DFT results

Task: estimate the r²SCAN+rVV10 result for K2MgCl4 in I4/mmm.
Answer: bulk modulus 27 GPa

Task: estimate the DFT-r2SCAN result for the (210) surface of Tl2Ag2GeTe4 in Fmm2.
Answer: specific surface energy 0.21 J/m^2

Task: estimate the DFT-r2SCAN result for rhombohedral YBi3O6 in R-3, No. 148 (remark: without LO-TO splitting).
Answer: highest Γ-point phonon frequency 623 1/cm

Q: What does DFT-r2SCAN give for Ce3SiI3 in I4132 (remark: the magnetic order is undecided)?
A: The magnetization M is 0.00 μB per atom.